First-principles data

compound  symmetry  method  formation enthalpy [eV per atom]
K2AgLiTeSe  I2_12_12_1, No. 24  GGA-PBEsol  -0.9